[HSE06] La2Hf3O9 (I23): calculated largest energy gap near the Fermi level = 4.380 eV, calculated HOMO-LUMO gap = 4.380 eV